DFT results

compound & symmetry & theory & E$_{surf}$ [J m⁻²] \\
\hline
(001)-oriented Rb$_2$Hg$_3$Se$_4$ surface & Ibam & r2SCAN+rVV10 & 0.34 \\